Calculated properties

When CaS<sub>4</sub>Sn<sub>3</sub> in No. 221 is calculated with PBE, the G<sub>H</sub> is 30.93 GPa, the Young's modulus E in the Hill approximation is 78.38 GPa, the C11 is 130.8 GPa, the C12 is 18.71 GPa and the C44 is 20.32 GPa.
When cubic cadmium telluride is calculated with PBEsol, the G<sub>H</sub> is 14.16 GPa, the Young's modulus E in the Hill approximation is 38.14 GPa, the C11 is 52.85 GPa, the C12 is 35.69 GPa, the C44 is 19.81 GPa and the Poisson's ratio (Voigt–Reuss–Hill average) is 0.346. In experiments on it, the shear modulus is 14.2 GPa, the Young's modulus is 37 GPa (zincblende), the C11 is 53.5 GPa (cubic), the C12 is 36.5 GPa (cubic, single crystal, 300 K, ultrasonic or resonance frequency), the C44 is 20.44 GPa (zincblende, 300 K) and the Poisson's ratio is 0.41 (zincblende).
When HgSeSn<sub>3</sub>Te<sub>3</sub> in No. 38 is calculated with SevenNet-0 (machine-learned potential), the G<sub>H</sub> is 12.93 GPa, the Young's modulus E in the Hill approximation is 32.48 GPa and the maximum zone-centre phonon frequency ω<sub>max</sub> of the modelled cell is 128.7 cm⁻¹.
When ordered Zn<sub>0.125</sub>Cd<sub>0.875</sub>Te in No. 156 is calculated with MACE-MPA-0 (machine-learned potential), the G<sub>H</sub> is 12.59 GPa, the Young's modulus E in the Hill approximation is 33.69 GPa, the maximum zone-centre phonon frequency ω<sub>max</sub> of the modelled cell is 151.2 cm⁻¹, the E<sub>mix</sub> (ref. CdTe and ZnTe, both P63mc) is 3.950 meV/atom, the Poisson's ratio (Voigt–Reuss–Hill average) is 0.338 and the longitudinal sound speed in the polycrystalline material is 3.081 km/s.